Calculated properties

## tetragonal cesium sodium lithium selenide Cs2NaLiSe2 [#115]
WC results
volume: 30.8 Å^3/atom